When holes in BaNiN3 [C2/m] is calculated with r2SCAN + SOC (remark: The undoped crystal's own electrons and holes change the coefficient by 10 μV/K or more up to 10¹⁹ per cm³ at 600 K and up to 10²⁰ at 900 K, and the second set's often at heavier doping and lower temperature too. Those values, of which some even have their sign reversed, hang on the gap, and on giving electrons and holes the same relaxation time. r2SCAN usually makes a gap too narrow. HSE06 gives these bands a gap of 1.66 eV; The holes are so heavy that they may hop rather than move in bands, which the calculation assumes), the Seebeck coefficient at 900 K (doping 1e+18 per cm³) is -53 μV/K, the Seebeck coefficient at 900 K (doping 1e+19 per cm³) is -26 μV/K, the Seebeck coefficient at 900 K (doping 1e+20 per cm³) is 194 μV/K and the Seebeck coefficient at 900 K (doping 1e+21 per cm³) is 221 μV/K.

We ran HSE06 + SOC on conduction electrons in SrGa$_{2}$P$_{2}$ [#166] and found that its Seebeck coefficient at 900 K (doping 1e+18 per cm³) is -106 μV/K, its Seebeck coefficient at 900 K (doping 1e+19 per cm³) is -430 μV/K, its Seebeck coefficient at 900 K (doping 1e+20 per cm³) is -274 μV/K and its Seebeck coefficient at 900 K (doping 1e+21 per cm³) is -108 μV/K.

We ran HSE06 + SOC on electrons in HgC4N2H4Cl2 [C2/m] and found that its Seebeck coefficient at 900 K (doping 1e+18 per cm³) is -703 μV/K, its Seebeck coefficient at 900 K (doping 1e+19 per cm³) is -505 μV/K, its Seebeck coefficient at 900 K (doping 1e+20 per cm³) is -308 μV/K and its Seebeck coefficient at 900 K (doping 1e+21 per cm³) is -125 μV/K.

We ran HSE06 + SOC on holes in the valence band of SrAgAsO$_{4}$ [#63] and found that its Seebeck coefficient at 900 K (doping 1e+18 per cm³) is 794 μV/K, its Seebeck coefficient at 900 K (doping 1e+19 per cm³) is 596 μV/K, its Seebeck coefficient at 900 K (doping 1e+20 per cm³) is 398 μV/K and its Seebeck coefficient at 900 K (doping 1e+21 per cm³) is 203 μV/K.

When conduction electrons in RbSc$_{3}$F$_{10}$ [#51] is calculated with HSE06 + SOC, the Seebeck coefficient at 900 K (doping 1e+18 per cm³) is -811 μV/K, the Seebeck coefficient at 900 K (doping 1e+19 per cm³) is -612 μV/K, the Seebeck coefficient at 900 K (doping 1e+20 per cm³) is -414 μV/K and the Seebeck coefficient at 900 K (doping 1e+21 per cm³) is -219 μV/K.

We ran r2SCAN + SOC on holes in the valence band of Si$_{2}$Te$_{3}$S [#8] (remark: The undoped crystal's own electrons and holes change the coefficient by 10 μV/K or more up to 10¹⁹ per cm³ at 900 K, and the second set's often at heavier doping and lower temperature too. Those values hang on the gap, and on giving electrons and holes the same relaxation time. r2SCAN usually makes a gap too narrow. HSE06 gives these bands a gap of 1.38 eV) and found that its Seebeck coefficient at 900 K (doping 1e+18 per cm³) is 166 μV/K, its Seebeck coefficient at 900 K (doping 1e+19 per cm³) is 529 μV/K, its Seebeck coefficient at 900 K (doping 1e+20 per cm³) is 345 μV/K and its Seebeck coefficient at 900 K (doping 1e+21 per cm³) is 150 μV/K.

We ran r2SCAN + SOC on electrons in RbCaAs [P4/nmm] and found that its Seebeck coefficient at 900 K (doping 1e+18 per cm³) is -475 μV/K, its Seebeck coefficient at 900 K (doping 1e+19 per cm³) is -282 μV/K and its Seebeck coefficient at 900 K (doping 1e+20 per cm³) is -127 μV/K.

We ran HSE06 + SOC on holes in the valence band of disodium trithiocarbonate [#15] and found that its Seebeck coefficient at 900 K (doping 1e+18 per cm³) is 746 μV/K, its Seebeck coefficient at 900 K (doping 1e+19 per cm³) is 548 μV/K, its Seebeck coefficient at 900 K (doping 1e+20 per cm³) is 350 μV/K and its Seebeck coefficient at 900 K (doping 1e+21 per cm³) is 154 μV/K.

We ran HSE06 + SOC on conduction electrons in tetradymite-type Sb$_{2}$Te$_{2}$Se and found that its Seebeck coefficient at 900 K (doping 1e+18 per cm³) is -33 μV/K, its Seebeck coefficient at 900 K (doping 1e+19 per cm³) is -168 μV/K and its Seebeck coefficient at 900 K (doping 1e+20 per cm³) is -149 μV/K.

When electrons in In2F3 [C2/m] is calculated with HSE06 + SOC, the Seebeck coefficient at 900 K (doping 1e+18 per cm³) is -586 μV/K, the Seebeck coefficient at 900 K (doping 1e+19 per cm³) is -389 μV/K, the Seebeck coefficient at 900 K (doping 1e+20 per cm³) is -202 μV/K and the Seebeck coefficient at 900 K (doping 1e+21 per cm³) is -70 μV/K.

We ran r2SCAN + SOC on holes in the valence band of calcium dihydroxide [#15] and found that its Seebeck coefficient at 900 K (doping 1e+18 per cm³) is 848 μV/K, its Seebeck coefficient at 900 K (doping 1e+19 per cm³) is 650 μV/K, its Seebeck coefficient at 900 K (doping 1e+20 per cm³) is 452 μV/K and its Seebeck coefficient at 900 K (doping 1e+21 per cm³) is 258 μV/K.

We ran r2SCAN + SOC on holes in CaCuBi [P63/mmc] (remark: The undoped crystal's own electrons and holes change the coefficient by 10 μV/K or more up to 10²⁰ per cm³ at 300 K, up to 10²⁰ at 600 K and up to 10²⁰ at 900 K, and the second set's often at heavier doping and lower temperature too. Those values, of which some even have their sign reversed, hang on the overlap, and on giving electrons and holes the same relaxation time. r2SCAN can close a real gap) and found that its Seebeck coefficient at 900 K (doping 1e+18 per cm³) is -50 μV/K, its Seebeck coefficient at 900 K (doping 1e+19 per cm³) is -47 μV/K and its Seebeck coefficient at 900 K (doping 1e+20 per cm³) is -17 μV/K.

We ran HSE06 + SOC on holes in the valence band of LuBi$_{3}$O$_{6}$ [#148] and found that its Seebeck coefficient at 900 K (doping 1e+18 per cm³) is 777 μV/K, its Seebeck coefficient at 900 K (doping 1e+19 per cm³) is 579 μV/K, its Seebeck coefficient at 900 K (doping 1e+20 per cm³) is 381 μV/K and its Seebeck coefficient at 900 K (doping 1e+21 per cm³) is 186 μV/K.

When conduction electrons in WMo$_{3}$Se$_{4}$S$_{4}$ [#156] is calculated with r2SCAN + SOC (remark: The undoped crystal's own electrons and holes change the coefficient by 10 μV/K or more up to 10¹⁸ per cm³ at 600 K and up to 10¹⁹ at 900 K, and the second set's often at heavier doping and lower temperature too. Those values hang on the gap, and on giving electrons and holes the same relaxation time. r2SCAN usually makes a gap too narrow. HSE06 gives these bands a gap of 0.90 eV), the Seebeck coefficient at 900 K (doping 1e+18 per cm³) is -144 μV/K, the Seebeck coefficient at 900 K (doping 1e+19 per cm³) is -340 μV/K, the Seebeck coefficient at 900 K (doping 1e+20 per cm³) is -196 μV/K and the Seebeck coefficient at 900 K (doping 1e+21 per cm³) is -91 μV/K.

We ran r2SCAN + SOC on holes in the valence band of Sr$_{3}$SnSe$_{4}$ [#123] (remark: The undoped crystal's own electrons and holes change the coefficient by 10 μV/K or more up to 10¹⁸ per cm³ at 900 K, and the second set's often at heavier doping and lower temperature too. Those values hang on the gap, and on giving electrons and holes the same relaxation time. r2SCAN usually makes a gap too narrow. HSE06 gives these bands a gap of 0.96 eV) and found that its Seebeck coefficient at 900 K (doping 1e+18 per cm³) is 352 μV/K, its Seebeck coefficient at 900 K (doping 1e+19 per cm³) is 318 μV/K and its Seebeck coefficient at 900 K (doping 1e+20 per cm³) is 134 μV/K.

When conduction electrons in As$_{2}$Se$_{2}$S [#12] is calculated with r2SCAN + SOC (remark: The undoped crystal's own electrons and holes change the coefficient by 10 μV/K or more up to 10¹⁸ per cm³ at 900 K, and the second set's often at heavier doping and lower temperature too. Those values hang on the gap, and on giving electrons and holes the same relaxation time. r2SCAN usually makes a gap too narrow. HSE06 gives these bands a gap of 1.08 eV), the Seebeck coefficient at 900 K (doping 1e+18 per cm³) is -385 μV/K, the Seebeck coefficient at 900 K (doping 1e+19 per cm³) is -392 μV/K, the Seebeck coefficient at 900 K (doping 1e+20 per cm³) is -215 μV/K and the Seebeck coefficient at 900 K (doping 1e+21 per cm³) is -87 μV/K.

When conduction electrons in GaAlTe$_{3}$ [#9] is calculated with r2SCAN + SOC (remark: The undoped crystal's own electrons and holes change the coefficient by 10 μV/K or more up to 10¹⁸ per cm³ at 900 K, and the second set's often at heavier doping and lower temperature too. Those values hang on the gap, and on giving electrons and holes the same relaxation time. r2SCAN usually makes a gap too narrow. HSE06 gives these bands a gap of 1.23 eV), the Seebeck coefficient at 900 K (doping 1e+18 per cm³) is -504 μV/K, the Seebeck coefficient at 900 K (doping 1e+19 per cm³) is -355 μV/K, the Seebeck coefficient at 900 K (doping 1e+20 per cm³) is -181 μV/K and the Seebeck coefficient at 900 K (doping 1e+21 per cm³) is -84 μV/K.

When electrons in SrCa5S6 [C2/m] is calculated with r2SCAN + SOC, the Seebeck coefficient at 900 K (doping 1e+18 per cm³) is -643 μV/K, the Seebeck coefficient at 900 K (doping 1e+19 per cm³) is -445 μV/K, the Seebeck coefficient at 900 K (doping 1e+20 per cm³) is -251 μV/K and the Seebeck coefficient at 900 K (doping 1e+21 per cm³) is -87 μV/K.

We ran r2SCAN + SOC on holes in the valence band of BaNb$_{2}$O$_{3}$(PO$_{4}$)$_{2}$ [#166] and found that its Seebeck coefficient at 900 K (doping 1e+18 per cm³) is 826 μV/K, its Seebeck coefficient at 900 K (doping 1e+19 per cm³) is 628 μV/K, its Seebeck coefficient at 900 K (doping 1e+20 per cm³) is 429 μV/K and its Seebeck coefficient at 900 K (doping 1e+21 per cm³) is 230 μV/K.

When conduction electrons in tellurium(IV) fluoride [#19] is calculated with HSE06 + SOC, the Seebeck coefficient at 900 K (doping 1e+18 per cm³) is -760 μV/K, the Seebeck coefficient at 900 K (doping 1e+19 per cm³) is -561 μV/K, the Seebeck coefficient at 900 K (doping 1e+20 per cm³) is -364 μV/K and the Seebeck coefficient at 900 K (doping 1e+21 per cm³) is -170 μV/K.

We ran r2SCAN + SOC on holes in the valence band of cubic perovskite cesium strontium chloride and found that its Seebeck coefficient at 900 K (doping 1e+18 per cm³) is 849 μV/K, its Seebeck coefficient at 900 K (doping 1e+19 per cm³) is 650 μV/K, its Seebeck coefficient at 900 K (doping 1e+20 per cm³) is 452 μV/K and its Seebeck coefficient at 900 K (doping 1e+21 per cm³) is 254 μV/K.

We ran r2SCAN + SOC on conduction electrons in h-boron nitride and found that its Seebeck coefficient at 900 K (doping 1e+18 per cm³) is -632 μV/K, its Seebeck coefficient at 900 K (doping 1e+19 per cm³) is -435 μV/K, its Seebeck coefficient at 900 K (doping 1e+20 per cm³) is -244 μV/K and its Seebeck coefficient at 900 K (doping 1e+21 per cm³) is -100 μV/K.

When holes in the valence band of KTbGeS$_{4}$ [#4] is calculated with HSE06, the Seebeck coefficient at 900 K (doping 1e+18 per cm³) is 704 μV/K, the Seebeck coefficient at 900 K (doping 1e+19 per cm³) is 506 μV/K, the Seebeck coefficient at 900 K (doping 1e+20 per cm³) is 310 μV/K and the Seebeck coefficient at 900 K (doping 1e+21 per cm³) is 134 μV/K.

When holes in the valence band of LaBiF$_{6}$ [#38] is calculated with r2SCAN + SOC, the Seebeck coefficient at 900 K (doping 1e+18 per cm³) is 810 μV/K, the Seebeck coefficient at 900 K (doping 1e+19 per cm³) is 612 μV/K, the Seebeck coefficient at 900 K (doping 1e+20 per cm³) is 413 μV/K and the Seebeck coefficient at 900 K (doping 1e+21 per cm³) is 214 μV/K.